Calculated properties

With HSE06+D3, we obtain for SbSeBr in P6₃mc a mass density of 5.129 g/cm³, an average nearest-neighbor distance of 2.838 angstrom, a unit-cell edge length a of 4.011 angstrom, a lattice constant c of 13.04 angstrom and a mean bond length between the Br site and its 3 nearest neighbours of 2.988 angstrom. Measurements on SbSeBr (Pnma) find a density of 5.57 g/cm³ (298 K, X-ray).
Calculations on Cu₃AsSe₄ in Amm2 with r2SCAN meta-GGA yield a mass density of 5.567 g/cm³ and an average nearest-neighbor distance of 2.388 angstrom. In the lab, Cu3AsSe4 (I-42m) shows a density of 5.61 g/cm³.
With r2SCAN meta-GGA, we obtain for the Nb-Mo-Ga compound NbMoGa₆ in P4/mmm a mass density of 8.209 g/cm³, an average nearest-neighbor distance of 2.678 angstrom, a unit-cell edge length a of 3.788 angstrom, a lattice constant c of 8.560 angstrom and a mean bond length between the Ga site and its 12 nearest neighbours of 2.798 angstrom.
Calculations on the Fe-Co-Pd compound Fe₅CoPd₆ in Immm with r2SCAN meta-GGA yield a mass density of 9.928 g/cm³, an average nearest-neighbor distance of 2.656 angstrom, a unit-cell edge length a of 3.800 angstrom, a unit-cell parameter b of 7.474 angstrom, a lattice constant c of 11.50 angstrom and a mean bond length between the Pd site and its 12 nearest neighbours of 2.680 angstrom.
Calculations on Ca₂AgSbS₄ in Imma (ordering with Imma symmetry, 62% of pairs unlike) with r2SCAN meta-GGA yield a mass density of 4.121 g/cm³, an average nearest-neighbor distance of 2.791 angstrom, a unit-cell edge length a of 8.012 angstrom, a unit-cell parameter b of 11.20 angstrom and a lattice constant c of 7.872 angstrom.
Calculations on vanadium tin carbide (V₃SnC) in Cmcm with r2SCAN meta-GGA yield a mass density of 6.918 g/cm³, an average nearest-neighbor distance of 2.167 angstrom, a unit-cell edge length a of 3.073 angstrom, a unit-cell parameter b of 11.08 angstrom, a lattice constant c of 7.994 angstrom and a mean bond length between the Sn site and its 8 nearest neighbours of 2.785 angstrom.
With HSE06 hybrid DFT, we obtain for Al₄Si₂SeS in I4̄2m a mass density of 2.535 g/cm³ and an average nearest-neighbor distance of 2.423 angstrom.
Calculations on the Au-Pb-Bi compound Au₆PbBi in Pmm2 with DFT (PBEsol) yield a mass density of 16.29 g/cm³, an average nearest-neighbor distance of 2.863 angstrom, a unit-cell edge length a of 4.581 angstrom, a unit-cell parameter b of 5.780 angstrom, a lattice constant c of 6.153 angstrom and a mean bond length between the Pb site and its 12 nearest neighbours of 3.200 angstrom.
With r2SCAN meta-GGA, we obtain for La₂AgPtGa₄Al₈ in I4/mmm a mass density of 5.814 g/cm³, an average nearest-neighbor distance of 2.616 angstrom, a unit-cell edge length a of 6.117 angstrom, a lattice constant c of 16.42 angstrom and a mean bond length between the Ag site and its 8 nearest neighbours of 2.625 angstrom.
With r2SCAN+rVV10, we obtain for ZnMnO₂F₂ in Cmmm a mass density of 4.848 g/cm³, an average nearest-neighbor distance of 1.875 angstrom, a unit-cell edge length a of 6.083 angstrom, a unit-cell parameter b of 7.083 angstrom, a lattice constant c of 3.026 angstrom and a mean bond length between the Zn site and its 6 nearest neighbours of 2.076 angstrom.
With DFT (PBEsol), we obtain for NdCu₂BiO₂Se₂ in P4mm a mass density of 8.332 g/cm³, an average nearest-neighbor distance of 2.383 angstrom, a unit-cell edge length a of 3.912 angstrom, a lattice constant c of 8.728 angstrom and a mean bond length between the Nd site and its 4 nearest neighbours of 2.334 angstrom.
With r2SCAN meta-GGA, we obtain for the V-Cu-Ni compound V₁₂Cu₃Ni in I4/mmm a mass density of 7.027 g/cm³, an average nearest-neighbor distance of 2.470 angstrom, a unit-cell edge length a of 4.953 angstrom, a lattice constant c of 16.58 angstrom and a mean bond length between the V site and its 12 nearest neighbours of 2.650 angstrom.
Calculations on the Co-Pt-Pb compound CoPtPb₈ in C222 with r2SCAN meta-GGA yield a mass density of 11.84 g/cm³, an average nearest-neighbor distance of 2.812 angstrom, a unit-cell edge length a of 6.669 angstrom, a unit-cell parameter b of 12.27 angstrom, a lattice constant c of 6.554 angstrom and a mean bond length between the Pb site and its 2 nearest neighbours of 2.859 angstrom.
Calculations on CoPtAl2 in P1 with DFT (PBEsol) yield a mass density of 9.687 g/cm³, an average nearest-neighbor distance of 2.437 angstrom, a unit-cell edge length a of 6.656 angstrom, a unit-cell parameter b of 6.667 angstrom and a lattice constant c of 6.696 angstrom.
With DFT (PBEsol), we obtain for the Mn-Ru compound MnRu₃ in Pmmn a mass density of 11.77 g/cm³, an average nearest-neighbor distance of 2.563 angstrom, a unit-cell edge length a of 4.163 angstrom, a unit-cell parameter b of 5.290 angstrom, a lattice constant c of 4.589 angstrom and a mean bond length between the Ru site and its 12 nearest neighbours of 2.617 angstrom.
With r2SCAN meta-GGA, we obtain for KMnOSe in P4/nmm (remark: not the ground state) a mass density of 3.577 g/cm³, an average nearest-neighbor distance of 2.395 angstrom, a unit-cell edge length a of 4.096 angstrom, a lattice constant c of 10.46 angstrom and a mean bond length between the K site and its 8 nearest neighbours of 2.982 angstrom.
Calculations on Rb2KAu3Sb2 in R-3m with r2SCAN meta-GGA yield a mass density of 6.558 g/cm³, an average nearest-neighbor distance of 3.061 angstrom, a unit-cell edge length a of 6.479 angstrom, a lattice constant c of 21.82 angstrom and a mean bond length between the Au site and its 2 nearest neighbours of 2.670 angstrom.
Calculations on the Co-Mn-Ga compound Co₂MnGa in P4/mmm (P4/mmm (form 2) before relaxation) with r2SCAN meta-GGA yield a mass density of 8.737 g/cm³, an average nearest-neighbor distance of 2.465 angstrom, a unit-cell edge length a of 3.992 angstrom, a lattice constant c of 2.892 angstrom and a d_min(Co–any atom) of 2.465 angstrom.
With DFT (PBEsol), we obtain for Fe2AgGa3 in P4/mmm (spins alternating (110) planes) a mass density of 8.991 g/cm³ and an average nearest-neighbor distance of 2.521 angstrom.
Calculations on Sn₂Zn₂SeTe₃ in P3m1 with rev-vdW-DF2 yield a mass density of 4.947 g/cm³, an average nearest-neighbor distance of 2.724 angstrom, a unit-cell edge length a of 4.186 angstrom, a lattice constant c of 18.36 angstrom and a mean bond length between the Zn site and its 3 nearest neighbours of 2.499 angstrom.
Calculations on La₄Y₂Ge₃Se₃ in C2/m with r2SCAN meta-GGA yield a mass density of 5.768 g/cm³, an average nearest-neighbor distance of 2.995 angstrom, a unit-cell edge length a of 7.483 angstrom, a unit-cell parameter b of 12.93 angstrom, a lattice constant c of 7.511 angstrom and a conventional-cell β of 109.7 °.
With HSE06 hybrid DFT, we obtain for strontium calcium molybdenum nitride (SrCa₂MoN₄) in Pmn2₁ a mass density of 3.804 g/cm³, an average nearest-neighbor distance of 2.031 angstrom, a unit-cell edge length a of 7.764 angstrom, a unit-cell parameter b of 6.484 angstrom, a lattice constant c of 5.545 angstrom and a mean bond length between the Mo site and its 4 nearest neighbours of 1.861 angstrom.
Calculations on zirconium titanium nitride (Zr₃TiN) in Pm3̄m with r2SCAN meta-GGA yield a mass density of 6.120 g/cm³, an average nearest-neighbor distance of 2.436 angstrom, a unit-cell edge length a of 4.499 angstrom and a mean bond length between the N site and its 6 nearest neighbours of 2.249 angstrom.
With DFT (PBEsol), we obtain for yttrium manganese chromium silicide (Y₂Mn₃CrSi₄) in P4̄m2 a mass density of 5.529 g/cm³, an average nearest-neighbor distance of 2.473 angstrom, a unit-cell edge length a of 3.846 angstrom, a lattice constant c of 10.30 angstrom and a mean bond length between the Cr site and its 4 nearest neighbours of 2.356 angstrom.